Simulation summary

According to PBE, δ′-niobium nitride (remark: doubtful) has an average electron speed at the Fermi level of 4.525 10⁵ m/s.